Calculations on Al on La's site next to a vacancy of O in hexagonal La2O3 (P-3m1) (charge -1, spin 1/2, on the O site with 4 La at a mean 2.39 Å, about Cs symmetry, nucleus: La with 6 O at 2.35 to 2.86 Å, 3.83 Å from the atom with the most spin) with HSE06 (remark: hardly checked against measurements for such a metal; the orbital term is left out, and may be large; the isotropic part lacks core polarization) yield a lanthanum-139 principal hyperfine constant closest to zero of 117 MHz, a lanthanum-139 principal hyperfine constant A_2 (second largest in magnitude) of 126 MHz and a lanthanum-139 principal hyperfine constant A_zz (largest in magnitude) of 139 MHz. Calculations on a nearest-neighbor C_O–La_Hf pair in monoclinic hafnium oxide (charge 0, spin 1/2, on the O site with 4 Hf at a mean 2.20 Å, about C1 symmetry, nucleus: La with 6 O at 2.24 to 2.45 Å and 1 C at 2.56 Å, part of the defect, 2.56 Å from the atom with the most spin) with HSE06 (remark: the isotropic part lacks core polarization) yield a lanthanum-139 principal hyperfine constant closest to zero of -10.8 MHz, a lanthanum-139 principal hyperfine constant A_2 (second largest in magnitude) of -15.8 MHz and a lanthanum-139 principal hyperfine constant A_zz (largest in magnitude) of 42.7 MHz.